r²SCAN gives a threefold-coordinated Ga with a dangling bond, bonded to two As and one O, near the interface of Al2O3 on the Ga-terminated GaAs(001) surface (0.8 Å into the GaAs from interface 1, the upper cation-terminated (001) face of GaAs against Al2O3, total charge 0, reaction: Ga-H → bare Ga + H in a nearby bond) (remark: one path at one site in one model; the bonds that change differ from those named; not checked against measurements) a reaction energy, ΔE of 1.46 eV.
r2SCAN+rVV10 predicts that trivalent Si center back-bonded to two Si atoms and one O atom near the Si(001)/Al2O3 interface (0.6 Å into the Si from interface 1, the upper (001) face of Si against Al2O3, total charge 0, reaction: Si• + HF → Si-F + H) (remark: one path at one site in one model; the released atom ends up bonded, not free; not checked against measurements) has a reaction energy, ΔE of -0.23 eV.